| crystal | space group | system | functional | lattice thermal conductivity along the a axis within a single 100 nm grain [W/mK] | lattice thermal conductivity κ_L of an individual 100 nm crystallite along the b axis [W/mK] | c-axis κ_ph within one 100 nm crystallite [W/mK] |
|---|---|---|---|---|---|---|
| AgTa3O8 | Ibam | at 300 K | r2SCAN | 3.2 | 2.4 | 2.5 |